LDA gives YScNb2O8 (space group I-4) (remark: doubtful: it includes the strain energy of another functional's geometry) an energy of mixing from YNbO4 and ScNbO4 in the I41/a structure of 13.13 meV/atom.